Calculated properties

| compound | symmetry | method | result |
|---|---|---|---|
| AgBiOTe | P4/nmm | r²SCAN+rVV10 | shear modulus 35 GPa; tensile modulus 90 GPa |
| Sc2Al | P63/mmc | r²SCAN | average energy of a set of vacancies 1.70 eV |